DFT results

| crystal | space group | method | ΔEf [eV per atom] | experiment |
|---|---|---|---|---|
| Ba10CaLa | I4/mmm | DFT-HSE06 | 0.1 | - |
| Sn2GaO | R3m | RPA@r²SCAN | -0.3 | - |
| TiWCu | I4mm | DFT-HSE06 | 0.3 | - |
| orthorhombic NiSi | Pnma | DFT-PBEsol | -0.6 | formation enthalpy -20.5 kcal/mol (298 K) |